At the r2SCAN level, Al1 Cu8 (I4/mmm) shows a density of electronic states g(E) within roughly 0.2 eV on either side of the Fermi level of 0.313 states/eV per atom, an arithmetic mean of the Voigt and Reuss shear moduli of 54.19 GPa, an E_VRH of 145.8 GPa, a C11 of 261.4 GPa, a C12 of 74.49 GPa and a C13 of 138.8 GPa. At the LDA level, V (Im-3m) shows a density of electronic states g(E) within roughly 0.2 eV on either side of the Fermi level of 1.710 states/eV per atom and a mean magnitude of the group velocity on the Fermi surface of 4.163 10⁵ m/s.